DFT results

r2SCAN+rVV10 gives HfS2(0001) on TaBO4(100) an ideal work of separation of 0.325 J m⁻², a closest atomic contact across the interface of 2.99 Å and an interface dipole of -0.0172 eV.
r2SCAN+rVV10 with HSE06 band edges predicts that a Mo(111) contact to PtTe2 monolayer (remark: the sheet didn't stay whole; this method failed a lab check: a barrier's change between two contacts, against spectra) has an electron barrier height of 1.21 eV and a hole barrier height of -0.560 eV.
r2SCAN+rVV10 gives ScTaO4(010) on InGaZnO4(11-20) an ideal work of separation of 1.17 J m⁻², a closest atomic contact across the interface of 2.01 Å and an interface dipole of 0.201 eV.
r2SCAN gives Hf2AlN (R-3m, No. 166) a magnetization M of 0.00 Bohr magnetons per atom.
r2SCAN+rVV10 predicts that ZnSe(111)A on CaCd2Sb2(0001), lattice match 2 has an ideal work of separation of 0.598 J m⁻², a closest atomic contact across the interface of 2.81 Å and an interface dipole of 0.405 eV.
HSE06 with r2SCAN's spin-orbit shift gives PbBi2Te4 on SnS2 a theoretical band gap of SnS2 of 2.46 eV.
r2SCAN gives the AlSb(110)–Al interface an areal energy density of the interface of 1.01 J m⁻².
r2SCAN+rVV10 with HSE06 band edges gives Pt(100) on UO3(100) (remark: this method failed a lab check: a barrier's change between two metals on one substrate) an electron barrier height of 0.347 eV and a hole barrier height of 1.99 eV.
r2SCAN+rVV10 with HSE06 band edges predicts that tetragonal MoO2(001) on tetragonal ZrO2(001) (remark: this method failed a lab check: a barrier's change between two metals on one substrate) has an electron barrier height of 2.30 eV and a hole barrier height of 3.39 eV.
r2SCAN gives Ta2V3Ge (P63/mmc, No. 194) a density of 10.90 g cm⁻³, an energy relative to competing phases of 18 meV/atom, an E_coh per atom of 5.92 eV atom⁻¹ and a DOS at EF of 1.14 per eV per atom.
HSE06 gives Zr9O10 (C2, No. 5) a theoretical minimum direct energy gap of 0.78 eV.
r2SCAN gives the InAs(110)–Gd interface an areal energy density of the interface of -3.72 J m⁻².